{"formula": "MnP-type IrSi", "sg": "Pnma", "xc": "DFT (PBEsol)", "remark": "not checked against measurements; the phonons aren't converged; the lattice has imaginary phonons at 295 K in one or more functionals", "a-axis ρ₀λ figure of merit in the constant-mean-free-path approximation [×10⁻¹⁶ Ω m²]": 66.7, "b-axis ρ₀λ figure of merit in the constant-mean-free-path approximation [×10⁻¹⁶ Ω m²]": 8.27, "c-axis ρ₀λ figure of merit in the constant-mean-free-path approximation [×10⁻¹⁶ Ω m²]": 24.8, "direction-averaged ρ₀λ product (constant mean free path approximation) [×10⁻¹⁶ Ω m²]": 17.0}
{"formula": "polar orthorhombic (Pca21) HfO2 with Y on 12.5% of the cation sites and compensating vacancies on 3.12% of the O sites", "case": "(111) film at +2% biaxial strain, one quasi-random Hf28Y4O62 cell", "xc": "r2SCAN+rVV10", "density [g/cm3]": 9.545, "effective frequency of the polar lattice vibrations [cm-1]": 259}
{"formula": "adsorbed CH3CH(CH2)CH3 on the Al-terminated (001) surface of θ-CuAl2", "case": "lateral cell area: 1.46 nm²", "xc": "RPBE//rev-vdW-DF2", "remark": "not checked against measurements; the surface itself rearranges; at best metastable in rev-vdW-DF2; may be far too high, as forms that rebuild the surface were set aside", "adsorbate formation energy averaged over the layer, 6.2 nm⁻², with chemical potentials set by CH4(g) and H2(g) [eV]": 4.57}
{"formula": "Si(001) surface with a 2×1 surface unit cell and H termination", "case": "reaction H(g) + H* → H2(g) (abstraction by a radical) at a surface Ge atom next to Ge, lateral cell area of 2.36 nm²", "xc": "r2SCAN+rVV10", "remark": "this method missed its lab check on barriers; no saddle was found", "activation energy relative to the initial point of the path [eV]": 0.00}